Calculated properties

gas-phase reaction Al(CH3)2Cl → Al(CH2)Cl + CH4
functional: PBE0-D3(BJ)
remark: not checked against measurements
reaction enthalpy at 298 K: 295.7 kJ/mol
reaction entropy at 298 K and 1 bar: 119 J/(mol K)

gas-phase reaction Mg(iBu)2 → MgH(iBu) + Me2C=CH2
functional: ωB97M-V//PBE0-D3(BJ)
remark: not checked against measurements
reaction enthalpy at 298 K: 85.5 kJ/mol
Gibbs energy of reaction at 298 K and 1 bar: 34 kJ/mol
Gibbs energy of reaction at 500 K and 1 bar: -4 kJ/mol
Gibbs energy of reaction at 700 K and 1 bar: -42 kJ/mol

gas-phase abstraction reaction of SiH(CH<sub>3</sub>)<sub>3</sub> with OH to give Si(CH<sub>3</sub>)<sub>3</sub> and H<sub>2</sub>O
functional: PW6B95-D3(BJ)//ωB97X-D3(BJ)
reaction enthalpy at 298 K: -97.5 kJ/mol

gas-phase reaction ScEt3 → ScHEt2 + C2H4
functional: ωB97M-V//PBE0-D3(BJ)
remark: not checked against measurements
reaction enthalpy at 298 K: 115.1 kJ/mol
Gibbs energy of reaction at 298 K and 1 bar: 71 kJ/mol
Gibbs energy of reaction at 500 K and 1 bar: 40 kJ/mol
Gibbs energy of reaction at 700 K and 1 bar: 9 kJ/mol

gas-phase formation of Al(SiCl₃)Cl₂ and HCl from AlCl₃ and SiHCl₃ by silylation
functional: ωB97M-V//ωB97X-D3(BJ)
remark: not checked against measurements
reaction enthalpy at 298 K: 149.8 kJ/mol
Gibbs energy of reaction at 100 °C and 1 bar: 152.2 kJ/mol
Gibbs energy of reaction at 200 °C and 1 bar: 153.9 kJ/mol
Gibbs energy of reaction at 300 °C and 1 bar: 155.6 kJ/mol
Gibbs energy of reaction at 400 °C and 1 bar: 157.4 kJ/mol

gas-phase reaction cyclo[C(CH3)(SiCl3)CHCHCHCH] → MeCp + SiCl3
functional: ωB97M-V//PBE0-D3(BJ)
remark: not checked against measurements
reaction enthalpy at 298 K: 301.7 kJ/mol

the gas-phase reaction Si(CH3)3(NHSi(CH3)3) + Si(OH)(NH2)3 → Si(CH3)3(OSi(NH2)3) + Si(CH3)3(NH2), second reactant: a molecular model of a silanol on nitride; surface modeled: silicon nitride
functional: PW6B95-D3(BJ)//ωB97X-D3(BJ)
remark: not checked against measurements
reaction enthalpy at 298 K: -54.7 kJ/mol

gas-phase reaction Hf(N(CH3)2)3Cp + SiH3NHSiH3 → Hf(N(SiH3)2)(N(CH3)2)2Cp + HN(CH3)2, second reactant: a molecular model of an imide bridge; surface modeled: silicon nitride
functional: ωB97M-V//ωB97X-D3(BJ)
remark: not checked against measurements
reaction enthalpy at 298 K: -38.9 kJ/mol
Gibbs energy of reaction at 100 °C and 1 bar: -27.4 kJ/mol
Gibbs energy of reaction at 200 °C and 1 bar: -25.0 kJ/mol
Gibbs energy of reaction at 300 °C and 1 bar: -22.6 kJ/mol
Gibbs energy of reaction at 400 °C and 1 bar: -20.3 kJ/mol

gas-phase reaction CH3CH2C(O)CHCHCCH → CH2C(O)CHCHCCH + CH3
functional: PBE0-D3(BJ)
remark: not checked against measurements
reaction enthalpy at 298 K: 341.5 kJ/mol
reaction entropy at 298 K and 1 bar: 166 J/(mol K)

gas-phase reaction Al(hfac)Cl2 → Al(hfac)Cl + Cl, hfac: hexafluoroacetylacetonate
functional: r2SCAN+rVV10//PBE0-D3(BJ)
remark: not checked against measurements
reaction enthalpy at 298 K: 437.7 kJ/mol

gas-phase formation of Hf(SiH<sub>3</sub>)F<sub>3</sub> and SiH<sub>3</sub>F from HfF<sub>4</sub> and Si<sub>2</sub>H<sub>6</sub> by silylation
functional: PBE0-D3(BJ)//ωB97X-D3(BJ)
remark: not checked against measurements
reaction enthalpy at 298 K: 97.1 kJ/mol

gas-phase reaction CH3CH(CH3)NCHCHO → CH3CHNCHCHO + CH3
functional: r2SCAN-D4//PBE0-D3(BJ)
reaction enthalpy at 298 K: 246.2 kJ/mol

gas-phase reaction W(O)HCl3 → WOCl2 + HCl
functional: CCSD(T)//PBE0-D3(BJ)
remark: not checked against measurements; a ground state's spin is unsure
reaction enthalpy at 298 K: 148.6 kJ/mol

gas-phase abstraction Si(CH3)3(N(CH3)2) + OH → Si(CH2)(CH3)2(N(CH3)2) + H2O
functional: PBE0-D3(BJ)//ωB97X-D3(BJ)
reaction enthalpy at 298 K: -68.0 kJ/mol

gas-phase protolysis Ru(EtCp)2 + HI → Ru(EtCp)I + EtCpH, EtCpH: 1-ethylcyclopentadiene
functional: PW6B95-D3(BJ)//ωB97X-D3(BJ)
remark: the same calculation in ωB97M-V missed its lab check on transition metals' reaction enthalpies
reaction enthalpy at 298 K: 168.4 kJ/mol

the gas-phase reaction Co(tmeda)Cl2 → CoCl2 + tmeda, tmeda: tetramethylethylenediamine
functional: rev-vdW-DF2//PBE0-D3(BJ)
remark: not checked against measurements
reaction enthalpy at 298 K: 186.5 kJ/mol

gas-phase reaction BiH2(OtBu) → BiH2(OH) + Me2C=CH2
functional: ωB97M(2)//PBE0-D3(BJ)
remark: not checked against measurements
reaction enthalpy at 298 K: 64.7 kJ/mol

gas-phase reaction ScBr<sub>3</sub> + CH<sub>3</sub>OH → Sc(CH<sub>3</sub>O)Br<sub>2</sub> + HBr
functional: PW6B95-D3(BJ)//ωB97X-D3(BJ)
remark: the same calculation in ωB97M-V missed its lab check on transition metals' reaction enthalpies
reaction enthalpy at 298 K: 9.5 kJ/mol

gas-phase ligand exchange Ti(N(CH3)2)4 + SiH2Cl2 → Ti(N(CH3)2)3Cl + SiH2ClN(CH3)2
functional: ωB97M-V//ωB97X-D3(BJ)
remark: not checked against measurements
reaction enthalpy at 298 K: -87.4 kJ/mol
Gibbs energy of reaction at 100 °C and 1 bar: -88.4 kJ/mol
Gibbs energy of reaction at 200 °C and 1 bar: -88.9 kJ/mol
Gibbs energy of reaction at 300 °C and 1 bar: -89.5 kJ/mol
Gibbs energy of reaction at 400 °C and 1 bar: -90.0 kJ/mol

gas-phase reaction SiH<sub>2</sub>Cl<sub>2</sub> + HCOOH → SiHCl<sub>2</sub>OCHO + H<sub>2</sub>
functional: r2SCAN-D4//ωB97X-D3(BJ)
reaction enthalpy at 298 K: -83.2 kJ/mol

gas-phase reaction Al(CH3CH(CH2)CH3)2(EtCp) → AlH(CH3CH(CH2)CH3)(EtCp) + CH3C(CH2)CH3
functional: ωB97M-V//PBE0-D3(BJ)
remark: this method missed its lab check
reaction enthalpy at 298 K: 103.6 kJ/mol

the gas-phase ligand exchange NbI5 + AlCl3 → NbClI4 + AlCl2I
functional: CCSD(T)//ωB97X-D3(BJ)
remark: not checked against measurements
reaction enthalpy at 298 K: 9.8 kJ/mol

gas-phase reaction Mo(CH2CHCH2)Cp(CO)2 → Mo(CH2CHCH2)Cp(CO) + CO
functional: r2SCAN-D4//PBE0-D3(BJ)
remark: the same calculation in ωB97M-V missed its lab check; a ground state's spin is unsure
reaction enthalpy at 298 K: 228.7 kJ/mol

gas-phase reaction Ni(CH<sub>2</sub>CHCH<sub>2</sub>)<sub>2</sub> + HCl → Ni(CH<sub>2</sub>CHCH<sub>2</sub>)Cl + CH<sub>3</sub>CHCH<sub>2</sub>
functional: PW6B95-D3(BJ)//ωB97X-D3(BJ)
remark: the same calculation in ωB97M-V missed its lab check on transition metals' reaction enthalpies
reaction enthalpy at 298 K: -25.3 kJ/mol